DFT results

A Si dangling bond (backed by three Si, a centre of the Pb family) near the interface of SiO2 on a Si(001) substrate (model #3) (0.9 Å into the Si from interface 1, total charge 0, reaction: Si-H + HF → Si-F + H2) was studied in RPBE (remark: one path at one site in one model; the products have a lower arrangement; not checked against measurements), where its product-state energy referenced to the isolated neutral passivated defect and gaseous HF equals -0.19 eV.